Calculated properties

Formula & Functional & Remark & Thermochemical threshold at 0 K [eV] \\
\hline
gas-phase dissociative ionization e⁻ + MgCp → Mg + Cp⁺ + 2 e⁻ & PBE0-D3(BJ)//ωB97X-D3(BJ) & not checked against measurements & 10.24 \\
gas-phase dissociative ionization e⁻ + SiF2(NEtMe) → SiF2 + NEtMe⁺ (rearranged) + 2 e⁻ & CCSD(T)//ωB97X-D3(BJ) & not checked against measurements & 7.25 \\
formation of the FeCl⁺/O⁻ ion pair in electron collisions with free FeOCl molecules & ωB97M-V//ωB97X-D3(BJ) & not checked against measurements; unsure, as CCSD(T) disagrees; a ground state's spin is unsure & 10.78 \\
breakup of a free In(NCO) molecule into atomic indium and NCO⁻ on electron capture & ωB97M-V//ωB97X-D3(BJ) & not checked against measurements & 0.65 \\
gas-phase ion-pair formation e⁻ + BMe2(StBu) → BMe2⁺ + StBu⁻ + e⁻ & PBE0-D3(BJ)//ωB97X-D3(BJ) & not checked against measurements & 8.56 \\
dissociative electron attachment to gas-phase IrCl₂(NH₂) yielding IrCl(NH₂)⁻ + Cl & PBE0-D3(BJ)//ωB97X-D3(BJ) & not checked against measurements & 1.11 \\
formation of the Hf(SH)$_{3}$⁺/SH⁻ ion pair in electron collisions with free Hf(SH)$_{4}$ molecules & PBE0-D3(BJ)//ωB97X-D3(BJ) & not checked against measurements & 8.84 \\
reaction SnCl$_{3}$(OH)(g) + e⁻ → SnCl$_{2}$(OH)⁻(g) + Cl(g) & PBE0-D3(BJ)//ωB97X-D3(BJ) & not checked against measurements & -0.17 \\
dissociative electron attachment to gas-phase W(CO)$_{2}$(NO) forming NO⁻ and W(CO)$_{2}$ & CCSD(T)//ωB97X-D3(BJ) & not checked against measurements; some of this molecule's thresholds have a large triples correction & 3.29 \\
the gas-phase ion-pair formation e⁻ + Si(O)H2 → Si(O)H⁺ (rearranged) + H⁻ + e⁻ & CCSD(T)//ωB97X-D3(BJ) & not checked against measurements & 9.07 \\
dissociative (e,2e) reaction of gas-phase HfI yielding Hf⁺ and atomic I & ωB97M-V//ωB97X-D3(BJ) & not checked against measurements; includes a large, rough spin-orbit shift; spin-contaminated; an atom's spin-orbit lowering may be too small & 9.79 \\
gas-phase dissociative electron attachment e⁻ + BCl2(SMe) → BCl2⁻ + SMe & PBE0-D3(BJ)//ωB97X-D3(BJ) & not checked against measurements & 3.18 \\
the gas-phase dissociative ionization e⁻ + RhH(CO)2 → Rh(CO)2 + H⁺ + 2 e⁻ & B2GP-PLYP-D3(BJ)//ωB97X-D3(BJ) & not checked against measurements & 16.41 \\
the gas-phase dissociative electron attachment e⁻ + TiH4 → TiH3 + H⁻ & B2GP-PLYP-D3(BJ)//ωB97X-D3(BJ) & not checked against measurements & 1.76 \\
gas-phase dissociative electron attachment e⁻ + WO2(OH)(OtBu) → WO(OH)(OtBu) + O⁻ & r2SCAN-D4//ωB97X-D3(BJ) & not checked against measurements & 5.85 \\
gas-phase dissociative electron attachment e⁻ + Nb(NtBu)Br2 → NbBr2⁻ + NtBu & ωB97M-V//ωB97X-D3(BJ) & not checked against measurements; a ground state's spin is unsure & 3.64 \\